First-principles data

transition-state theory on CCSD(T)//PBE0-D3(BJ) gives the gas-phase reaction SnMe3(OMe) → SnHMe3 + HCHO (remark: not checked against measurements) a log10(k∞/s⁻¹) at 200 °C of -11.9, a log10(k∞/s⁻¹) at 300 °C of -7.5 and a log10(k∞/s⁻¹) at 400 °C of -4.5.
transition-state theory on r²SCAN-D4//PBE0-D3(BJ) gives the gas-phase reaction BMe2(NHEt) → BMe2(NH2) + C2H4 (remark: not checked against measurements) a log10(k∞/s⁻¹) at 200 °C of -24.6, a log10(k∞/s⁻¹) at 300 °C of -17.9 and a log10(k∞/s⁻¹) at 400 °C of -13.2.
transition-state theory on ωB97M-V//PBE0-D3(BJ) gives the gas-phase reaction W(NtBu)2H(NMe2) → W(NtBu)2 + HNMe2 (remark: not checked against measurements; the saddle lies below the separated products; spin-contaminated) a log10(k∞/s⁻¹) at 200 °C of -17.6, a log10(k∞/s⁻¹) at 300 °C of -11.3 and a log10(k∞/s⁻¹) at 400 °C of -6.8.
transition-state theory on PBE0-D3(BJ) predicts that the gas-phase reaction AlMe2(iBu) → AlHMe2 + Me2C=CH2 (remark: not checked against measurements; the saddle lies below the separated products) has a log10(k∞/s⁻¹) at 200 °C of 0.9, a log10(k∞/s⁻¹) at 300 °C of 3.0 and a log10(k∞/s⁻¹) at 400 °C of 4.5.
transition-state theory on ωB97M-V//PBE0-D3(BJ) predicts that the gas-phase reaction GeMe3(vinyl) → GeHMe3 + C2H2 (remark: not checked against measurements) has a log10(k∞/s⁻¹) at 200 °C of -26.0, a log10(k∞/s⁻¹) at 300 °C of -19.1 and a log10(k∞/s⁻¹) at 400 °C of -14.2.
transition-state theory on PBE0-D3(BJ) predicts that the gas-phase reaction AlH2(OiPr) → AlH2(OH) + propene (remark: not checked against measurements) has a log10(k∞/s⁻¹) at 200 °C of -14.4, a log10(k∞/s⁻¹) at 300 °C of -9.5 and a log10(k∞/s⁻¹) at 400 °C of -5.9.
transition-state theory on CCSD(T)//PBE0-D3(BJ) predicts that the gas-phase reaction GeMe3(NHiPr) → GeHMe3 + HN=CMe2 (remark: not checked against measurements) has a log10(k∞/s⁻¹) at 200 °C of -20.5, a log10(k∞/s⁻¹) at 300 °C of -14.6 and a log10(k∞/s⁻¹) at 400 °C of -10.5.
transition-state theory on ωB97M-V//PBE0-D3(BJ) gives the gas-phase reaction V(OiPr)4 → VH(OiPr)3 + Me2CO (remark: not checked against measurements; the saddle lies below the separated products) a log10(k∞/s⁻¹) at 200 °C of -5.9, a log10(k∞/s⁻¹) at 300 °C of -2.5 and a log10(k∞/s⁻¹) at 400 °C of 0.0.
transition-state theory on PBE0-D3(BJ) predicts that the gas-phase reaction SiH2(NMe2)2 → Si(NMe2)2 + H2 (remark: not checked against measurements) has a log10(k∞/s⁻¹) at 200 °C of -18.6, a log10(k∞/s⁻¹) at 300 °C of -12.9 and a log10(k∞/s⁻¹) at 400 °C of -9.0.
transition-state theory on ωB97M(2)//PBE0-D3(BJ) predicts that the gas-phase reaction BiH2(NEt2) → BiH + HNEt2 (remark: not checked against measurements; the products need a change of spin) has a log10(k∞/s⁻¹) at 200 °C of -1.4, a log10(k∞/s⁻¹) at 300 °C of 1.2 and a log10(k∞/s⁻¹) at 400 °C of 3.0.
transition-state theory on ωB97M(2)//PBE0-D3(BJ) gives the gas-phase reaction Hf(NMe2)3(O2CH) → HfH(NMe2)3 + CO2 (remark: not checked against measurements) a log10(k∞/s⁻¹) at 200 °C of -7.0, a log10(k∞/s⁻¹) at 300 °C of -3.4 and a log10(k∞/s⁻¹) at 400 °C of -0.9.
transition-state theory on CCSD(T)//PBE0-D3(BJ) predicts that the gas-phase reaction Sn(iPr)(NMe2)3 → SnH(iPr)(NMe2)2 + MeN=CH2 (remark: not checked against measurements) has a log10(k∞/s⁻¹) at 200 °C of -13.5, a log10(k∞/s⁻¹) at 300 °C of -8.8 and a log10(k∞/s⁻¹) at 400 °C of -5.5.
transition-state theory on PBE0-D3(BJ) gives the gas-phase reaction MoHCl3(NCMe)2 → MoCl2(NCMe)2 + HCl (NCMe: acetonitrile) (remark: not checked against measurements; the products need a change of spin) a log10(k∞/s⁻¹) at 200 °C of 0.0, a log10(k∞/s⁻¹) at 300 °C of 2.5 and a log10(k∞/s⁻¹) at 400 °C of 4.2.
transition-state theory on ωB97M-V//PBE0-D3(BJ) predicts that the gas-phase reaction As(NEt2)3 → AsH(NEt2)2 + EtN=CHMe (remark: not checked against measurements) has a log10(k∞/s⁻¹) at 200 °C of -21.2, a log10(k∞/s⁻¹) at 300 °C of -15.1 and a log10(k∞/s⁻¹) at 400 °C of -10.9.
transition-state theory on ωB97M(2)//PBE0-D3(BJ) gives the gas-phase reaction In(NEtMe)3 → InH(NEtMe)2 + MeN=CHMe (remark: not checked against measurements) a log10(k∞/s⁻¹) at 200 °C of -2.8, a log10(k∞/s⁻¹) at 300 °C of 0.0 and a log10(k∞/s⁻¹) at 400 °C of 1.9.
transition-state theory on ωB97M(2)//PBE0-D3(BJ) gives the gas-phase reaction Cd(NEt2)2 → Cd(NHEt)(NEt2) + C2H4 (remark: not checked against measurements; a lower saddle may have been missed) a log10(k∞/s⁻¹) at 200 °C of -15.0, a log10(k∞/s⁻¹) at 300 °C of -10.0 and a log10(k∞/s⁻¹) at 400 °C of -6.5.